Crystal  Functional  Remark  Result
amorphous Ta$_{2}$Ti$_{2}$O$_{9}$ in contact with 4H-SiC  r²SCAN with hybrid band edges  a learned potential made the glass; this method failed a lab check: barrier for electrons  electron barrier -0.0610 eV
Cmcm TiSi$_{2}$(010)/I4/mmm Ca$_{4}$Bi$_{2}$O(001) junction  r²SCAN+rVV10  -  shortest distance across 2.91 Å; interface dipole 0.826 eV
In$_{0.1875}$Al$_{0.125}$Ga$_{0.6875}$As/Al$_{0.0625}$Ga$_{0.9375}$As$_{0.9375}$Sb$_{0.0625}$ heterojunction grown on GaAs(001)  HSE06+SOC  -  electron barrier from the first layer into the second 0.0678 eV; hole barrier from the first layer into the second -0.0713 eV; calculated first layer's gap 1.23 eV; calculated second layer's gap 1.23 eV
1L PbI$_{2}$/ZrN(100)  r²SCAN+rVV10 with HSE06 band edges  the sheet didn't stay whole; this method failed a lab check: a barrier's change between two contacts, against spectra  hole barrier 1.28 eV
P6$_{3}$/mmc WSe$_{2}$(0001) contacted by Fm-3m La(111)  r²SCAN+rVV10 with HSE06 band edges  this method failed a lab check: a barrier's change between two metals on one substrate  electron barrier 0.727 eV; hole barrier 0.688 eV
F-43m CdTe(110)/F-43m YPtSb(110) junction  r²SCAN+rVV10  -  work of separation 1.33 J/m²; shortest distance across 2.79 Å; interface dipole 0.234 eV
Pm-3m HoMg(100)/Fm-3m PaN(100) junction  r²SCAN+rVV10  -  work of separation 2.18 J/m²; shortest distance across 2.33 Å; contact potential 0.350 eV
Ge/Ge$_{0.71875}$Si$_{0.28125}$ heterojunction grown on Si(110)  HSE06+SOC  -  electron barrier from the first layer into the second -0.0221 eV; hole barrier from the first layer into the second 0.318 eV; calculated first layer's gap 0.173 eV; calculated second layer's gap 0.469 eV